{"formula": "hydroxylated monoclinic HfO2(-111), with 2.3 terminal OH and 2.3 bridging OH per nm²", "case": "N atom (bonded to 2 C and Al, and to Hf of the surface; one of 2 alike) of intact adsorbed Al(NMe2)3, coverage 0.76 per nm²", "xc": "r2SCAN+rVV10", "shortest N–C bond length [Å]": 1.48, "max. N-C bond distance [Å]": 1.49, "length of the N–Al bond [Å]": 1.93, "d(N–Hf_surf) [Å]": 2.39, "z coordinate relative to the highest non-hydrogen atom of the slab without adsorbate [Å]": 0.6}
{"formula": "clean, dimerized Si0.5Ge0.5(100) with p(2x2) dimer buckling", "case": "N atom (in C6H18N3Sn; bonded to 2 C and Sn; one of 2 alike) of reacted Sn(NMe2)4 (split into C6H18N3Sn (on Ge and Si) and C2H6N (on Si)), coverage 0.82 × 10¹⁴ cm⁻²", "xc": "r2SCAN+rVV10", "remark": "one random arrangement of the alloy; other products may be lower", "shortest N–C bond length [Å]": 1.44, "max. N-C bond distance [Å]": 1.45, "length of the N–Sn bond [Å]": 2.03, "z coordinate relative to the highest non-hydrogen atom of the slab without adsorbate [Å]": 2.4}